Computed values

When Cl-doped amorphous Ga-Zn-O (one Cl_O, Ga:Zn = 1:5) (fourfold O site in the pristine host with Ga at 1.82 Å and Zn at 1.94, 2.07 and 2.11 Å, E_F = E_C, ½Cl2 and ½O2 as references) is calculated with HSE (remark: a learned potential made the glass; not checked against measurements; one site in one model), the formation energy of the defect in the +1 charge state is 2.39 eV. We ran ωB97M-V//r2SCAN+rVV10 on the reaction [C4H10O2Si]H* + HfCl4 → [C4H10O2Si]HfCl3* + HCl at a full inhibitor layer of butyltrihydroxysilane (bound by Si(nBu)(OH)3 + H* → SiC4H11O2* + H2O; 2.8 per nm²) on non-crystalline SiO2 with 4.1 surface OH groups per square nanometer (supercell area of 1.45 nm²) (remark: not checked against measurements; one patch of a glass that a learned potential made; the slab has a lower form) and found that its TS energy relative to separated reactants is -0.89 eV, its barrier height measured from the adsorbed state is 0.94 eV, its ΔE_rxn (separated reactants → adsorbed products) is -1.11 eV and its overall energy change of reaction from isolated reactants to isolated products is -0.75 eV. We ran rev-vdW-DF2 on Mo(321) with adsorbed Al(CH3)Cl (remark: some starts fell apart, so it may be short-lived) and found that its q_ads (Bader) is -0.06 e, its adsorbate-induced work function change, one adsorbate per 1.11 nm² is -0.21 eV and its maximum harmonic vibrational wavenumber of the adsorbate is 2996 1/cm. We ran PBEsol on r2SCAN geometries on an extra K atom in amorphous La2Si2O7 (Fermi level at mid-gap) (remark: not checked against measurements; a learned potential made the glass) and found that its preferred charge state is 1 e. We ran ωB97M-V//ωB97X-D3(BJ) on the gas-phase dissociative ionization e⁻ + ZnEtPh → ZnPh⁺ + C2H5 + 2 e⁻ (remark: not checked against measurements) and found that its minimum energy thermochemically required for the reaction at 0 K is 9.98 eV. We ran r²SCAN on an H atom (neighbours Zn at 1.76 Å (which has 4 O), Zn at 1.78 Å (3 O); nearest O at 2.35 and 2.64 Å) with the most spin in its sphere at interstitial H (charge 0; as H on metal; nearest metals Zn at 1.8 Å, Zn at 1.8 Å, In at 3.0 Å, In at 3.1 Å and Zn at 3.2 Å) in a-InZnO (In:Zn = 1:2) (remark: a learned potential made the glass; the structure isn't a minimum in HSE06; this form is never the stable one in HSE06) and found that its isotropic ¹H HFCC is 665 MHz, its smallest-magnitude eigenvalue of the ¹H hyperfine matrix is 663 MHz, its ¹H hyperfine interaction along the principal axis of second-strongest coupling is 664 MHz and its ¹H hyperfine coupling tensor principal component (largest in magnitude) is 667 MHz. We ran r²SCAN on a Zn atom (bonded to 4 O; 3.01 Å from the defect) at an O vacancy holding one H (charge -1; as H on metal; the missing O was bonded to 2 In, 1 Ga and 1 Zn; nearest metals In at 1.9 Å, Ga at 1.9 Å, Zn at 2.0 Å, In at 2.7 Å and Ga at 3.6 Å) in melt-quenched amorphous InGaZnO4 (quench rate 270 K/ps) (remark: such values missed their lab check; a learned potential made the glass; it may ionize in a larger cell; metals trap two of the electrons, and in HSE06 such forms are almost never as stable as charge +1) and found that its electric quadrupole interaction constant C_Q(⁶⁷Zn) is 23.9 MHz and its η (EFG) is 0.85. When an interstitial Y atom in silicon-I (M_tot = 0 μ_B at q = +3, M_tot = 1 μ_B at q = +2) is calculated with HSE (remark: such values missed their lab check), the Franck–Condon energy E_FC in final charge state +3, from the ground-state geometry of initial charge state +2 is 0.07 eV, the Huang–Rhys factor in charge state +3, starting from the geometry of charge state +2 is 2.3, the ħΩ (charge +3, +3/+2 configuration coordinate) is 30 meV, the Franck–Condon energy E_FC in final charge state +2, from the ground-state geometry of initial charge state +3 is 0.06 eV, the Huang–Rhys factor in charge state +2, starting from the geometry of charge state +3 is 2.2 and the ħΩ (charge +2, +3/+2 configuration coordinate) is 30 meV. When the neon–vanadium neutral-atom pair in isolation (vs. E_cm, classical scattering on the repulsive part of V(r), lowest state found) is calculated with scalar-relativistic PBE0 (remark: not checked against measurements), the σ_m at 100 eV is 2.56 Å², the σ_m at 300 eV is 1.36 Å², the σ_m at 1000 eV is 0.654 Å² and the σ_m at 3000 eV is 0.283 Å². We ran HSE06 ΔSCF on r2SCAN geometries on an O atom (of a hydroxyl; neighbours Zn at 1.93 Å (which has 4 O), Zn at 2.00 Å (4 O); H at 0.973 Å; 0.97 Å from the defect) at interstitial H (charge -1; as a hydroxyl; nearest metals Zn at 2.5 Å, Zn at 2.7 Å, Zn at 2.8 Å, Ga at 2.9 Å and Ga at 3.0 Å) in amorphous Ga-Zn oxide (Ga:Zn = 1:2) (remark: a learned potential made the glass; it may ionize in a larger cell; metals trap two of the electrons, and in HSE06 such forms are almost never as stable as charge +1; without the cell's charged background, about 0.2 eV higher per unit of positive charge) and found that its oxygen 1s core-level binding energy minus its mean value in the film without defects is 0.45 eV. We ran RPBE//r2SCAN+rVV10 on the reaction TiCl4 → TiCl3* + Cl* (dissociative adsorption) on Ru(0001) with a 0.25 ML p(2×2) O overlayer in hcp hollow sites (surface supercell of 1.01 nm²) (remark: not checked against measurements) and found that its adsorption energy before reaction, E(adsorbed) − E(separated) is -0.39 eV, its energy change on going from the separated reactants to the product is -0.13 eV and its reaction energy at the most stable site found, from separated reactants to product is -0.47 eV. We ran rev-vdW-DF2 on BN adsorbed on Co/Si-terminated CoSi(100) and found that its q_ads (Bader) is -1.15 e, its adsorbate-induced work function change, one adsorbate per 1.17 nm² is 0.22 eV and its maximum harmonic vibrational wavenumber of the adsorbate is 1235 1/cm. When B incorporated on the Ga sublattice neighboring an interstitial H atom in zinc-blende gallium(III) arsenide (charge +1, atom: Ga with 1 H at 1.92 Å and 3 As at 2.39 to 2.40 Å, 1.9 Å from the defect) is calculated with HSE06 ΔSCF on r2SCAN geometries (remark: such values missed their lab check, which had only other elements; one k-point can split like atoms by about 0.3 eV), the E_B(Ga 2p) − E_B(Ga 2p, perfect crystal) is 0.79 eV. We ran r2SCAN+rVV10 on one CO2 molecule in PSG with a 1:8 P:Si atomic ratio (modeled as Si32P4O74) (at the top of the barrier for crossing a ring of 10 Si and 10 O at one periodic cell's bottleneck, centred 2.09 Å from the nearest atom of the undisturbed structure, closest gas–glass contact C–O 2.52 Å) (remark: the glass is a bond-switching model) and found that its guest harm. vib. freq. (highest, glass fixed) is 2430 1/cm, its 2nd highest harmonic vibrational wavenumber of the guest in the rigid glass is 1360 1/cm, its 3rd highest guest harmonic frequency in the frozen-host approximation is 640 1/cm, its harmonic vibrational frequency of the guest's 4th highest mode with the glass atoms frozen is 600 1/cm, its harmonic vibrational frequency of the guest's 5th highest mode with the glass atoms frozen is 270 1/cm and its harmonic vibrational frequency of the guest's 6th highest mode with the glass atoms frozen is 210 1/cm. We ran harmonic transition-state theory on rev-vdW-DF2 on the reaction CH2CH* → CH2* + CH* on Si-terminated C54-TiSi2(111) (remark: this method missed its lab check on barriers) and found that its log10 k_f(200 °C) in s⁻¹ is 2.4, its log10 k_f(300 °C) in s⁻¹ is 4.3, its log10 k_f(400 °C) in s⁻¹ is 5.6 and its common logarithm of the rate constant of the back reaction in s⁻¹ per site, at 300 °C and unit coverages is 5.4. We ran r²SCAN on C incorporated on the O sublattice neighboring the O vacancy in m-hafnium dioxide (charge state -2, at the O site coordinated by 4 Hf at 2.14–2.25 Å) (remark: such values missed their lab check) and found that its O 1s E_B(defective) − E_B(pristine) in the initial-state picture for an atom 3.3 Å from the defect centre is -0.50 eV, its O 1s E_B(defective) − E_B(pristine) in the initial-state picture for an atom 3.9 Å from the defect centre is -0.31 eV, its O 1s E_B(defective) − E_B(pristine) in the initial-state picture for an atom 4.0 Å from the defect centre is -0.48 eV, its O 1s E_B(defective) − E_B(pristine) in the initial-state picture for an atom 4.7 Å from the defect centre is -0.53 eV and its O 1s E_B(defective) − E_B(pristine) in the initial-state picture for an atom 5.3 Å from the defect centre is -0.59 eV. We ran transition-state theory on rev-vdW-DF2//r2SCAN+rVV10 on RuO4 adsorbed on a full inhibitor layer of butylamine (bound by BuNH2 → C4H11N*; 1.7 per nm²), less one molecule per cell, on amorphous Si3N4 with 4.3 NH2 and 4.3 NH per nm² (1.16 nm² cell) (remark: not checked against measurements; a better pose may have been missed; one patch of a glass that a learned potential made; the adsorbed precursor is ionized, so this holds only at about one per cell; the slab has a lower form; with estimated vibrations) and found that its Arrhenius E_des for intact molecular desorption at 250 °C is 0.73 eV, its log10 of the molecular desorption rate constant in s⁻¹ at 150 °C is 6.7, its log10 of the molecular desorption rate constant in s⁻¹ at 250 °C is 8.3 and its log10 of the molecular desorption rate constant in s⁻¹ at 350 °C is 9.5. When I-adsorbed RhSi(011) (MnP-type, Si-terminated, axes b < a < c) (A = 1.58 nm²) is calculated with rev-vdW-DF2 (remark: not checked against measurements), the adlayer formation energy per adsorbate at 0.6/nm², with gas-phase I2 as the reference state is -1.45 eV, the adlayer formation energy per adsorbate at 2.5/nm², with gas-phase I2 as the reference state is -1.44 eV, the adlayer formation energy per adsorbate at 3.8/nm², with gas-phase I2 as the reference state is -1.47 eV, the adlayer formation energy per adsorbate at 5.1/nm², with gas-phase I2 as the reference state is -1.46 eV, the adlayer formation energy per adsorbate at 6.3/nm², with gas-phase I2 as the reference state is -1.39 eV and the adlayer formation energy per adsorbate at 7.6/nm², with gas-phase I2 as the reference state is -1.33 eV. We ran PBEsol on r2SCAN geometries on Al solute in tetragonal N3 Nb4 in I4/mmm (chemical-potential range limited by precipitation of the pure elements or by vacancies forming spontaneously, without other compounds as competing phases) (remark: not checked against measurements) and found that its Q_int (equilibrium, Nb-rich, from the most stable site) is 7.03 eV and its Q_int (equilibrium, N-rich, from the most stable site) is 9.07 eV. We ran GGA-PBEsol on Al0.75Sc0.25N (wurtzite), Y content 8.33% of cation sites ((0001)-oriented film at +3% epitaxial strain, biaxial, one Al32Sc12Y4N48 special quasirandom structure, uniform switching through the hexagonal layered (h-BN-type) phase) and found that its half the switched polarization along c is 83.4 μC/cm². We ran LAK ΔSCF on r2SCAN geometries on a Zn atom (neighbours O at 1.92, 1.96, 2.05 and 2.16 Å; nearest metal In at 3.02 Å) in non-crystalline In–Ga–Zn oxide with [In]:[Ga]:[Zn] = 2:1:1 (sample 2, generated by quenching, no defect introduced) (remark: not checked against measurements; a learned potential made the glass) and found that its zinc 2p core-level binding energy minus its mean value in the film without defects is 0.09 eV. When the gas-phase dissociation mmp⁺ (rearranged) → CH3OCH2C(O)CH3 + CH3⁺ (parent molecule: 1-methoxy-2-methyl-2-propoxyl radical) is calculated with ωB97M-V//ωB97X-D3(BJ) (remark: not checked against measurements), the ΔE of dissociation at 0 K is 4.51 eV. We ran HISS on N-doped amorphous In-Ga-O (one N_O, In:Ga = 3:1) (first shell of the O site before the defect is introduced: Ga at 2.01 Å, In at 2.07, 2.08 and 2.28 Å) (remark: a learned potential made the glass; not checked against measurements, and a related check on crystals missed; a single hole may be bound too weakly; one site in one model) and found that its donor ionization energy (+/0) is 0.96 eV, its (0/-) charge transition level below the CBM is 1.22 eV, its (+/0) charge transition level above the VBM is 2.19 eV and its acceptor ionization energy (0/-) is 1.93 eV. We ran r²SCAN on an O atom (neighbours Zn at 1.91 Å (which has 4 O), Zn at 1.98 Å (4 O), In at 2.10 Å (4 O); 1.74 Å from the defect) at an O vacancy (charge +2; the missing O was bonded to 2 In and 2 Zn; nearest metals In at 2.2 Å, Zn at 2.2 Å, Zn at 2.2 Å, In at 2.3 Å and Zn at 3.6 Å) in non-crystalline In–Ga–Zn oxide with [In]:[Ga]:[Zn] = 5:1:6 (remark: such values missed their lab check; a learned potential made the glass; includes a lasting rearrangement of the glass) and found that its ¹⁷O C_Q is 4.99 MHz and its η (EFG) is 0.51.